Formula; Space group; Theory; Formation energy per atom [eV atom⁻¹]; measured
AgNa₅Ge₂S₇; C2/c; r2SCAN; -1.0; -
rubidium hexafluorosilicate; Fm3̄m; r2SCAN; -3.4; formation enthalpy = -2838 kJ/mol (single crystal, 298 K)
Y2Mg3Cu2; C2/m; r2SCAN; -0.2; -
Na2SbBr5; C2; r²SCAN+rVV10; -1.2; -
Co2NiIrGa4; R-3m; r2SCAN; -0.3; -
Na2Ba4Tc2O11; Amm2; r2SCAN; -2.4; -
C22H30N12NiO8; P-1; r²SCAN+rVV10; -0.3; -
CeLi₂S₃; C2/m; r2SCAN; -1.8; -
LuHPo; P6̄m2; r2SCAN; -0.9; -
VSrK₂B₅O₁₂; P2₁; r2SCAN; -2.7; -
Be₂BO₃Br; R3̄c; r2SCAN; -2.5; -
InTi₂ZrN; P4/mmm; r2SCAN; -1.0; -
GaRuMnTi; F4̄3m; r2SCAN; -0.5; -
Pt₉CrTa₂; P4/mmm; r2SCAN; -0.6; -
Ga₄Cu₃NiCa₂; P4̄m2; r2SCAN; -0.4; -
SnAs₂; Pbam; r²SCAN+rVV10; -0.1; -